According to r2SCAN+rVV10, the reaction PH2* + H* → PH* + H2(g) (elimination from an adsorbed fragment; the group's H leaves with the other site's H) at two neighbouring rebonded atoms at a step's foot (Si-PH2 and Si-H) on otherwise hydrogen-covered silicon (001)-(2×1) surface with SB steps in the rebonded configuration (4.73 nm² cell) (remark: the saddle may be that of another motion) has a zero-point correction to the activation barrier of -0.15 eV.

According to r2SCAN+rVV10, the etch step (*O)3Si(OH) + HF(g) → (*O)2SiF(OH) + *OH (HF breaking the Si-O back bond) on amorphous SiO2 with an OH coverage of 4.1 nm⁻² (at a site where one Si atom starts bonded to O at 1.59, O at 1.61, O at 1.64, O at 1.65 Å, 1.45 nm² cell) (remark: one patch of a glass that a learned potential made; one site of one small amorphous model; the surface is metastable, as it has a lower form) has a zero-point correction to the activation barrier (from the adsorbed state) of -0.08 eV, a zero-point correction to the transition-state energy (relative to the separated reactants) of 0.00 eV, a zero-point correction to the adsorption energy before reaction of 0.08 eV and a zero-point correction to the reaction energy (from the separated reactants to the product) of 0.10 eV.